DFT-PBEsol run on triclinic AgAl2AuSTe3 in P1 finished: average volume per atom = 27.1 A^3/atom
r2SCAN+D3(BJ) run on Ti10Zn8AlGa in I4/mmm (remark: doubtful: it includes the strain energy of another functional's geometry) finished: formation energy = -0.29 eV per atom
PET-OMAD-S (machine-learned potential) run on tetragonal GeSc4Se3 in I4/mmm, neutral nitrogen interstitial, 32-atom host supercell, chemical potentials taken from the elemental phases finished: defect formation energy = 0.16 eV
DFT-PBEsol run on orthorhombic Ge2TaTiZr in Cmmm finished: compression modulus = 161 GPa